{"formula": "InAl3B2P6", "sg": "P3m1", "xc": "r²SCAN", "lattice constant a [Å]": 3.679, "lattice constant c [Å]": 18.70}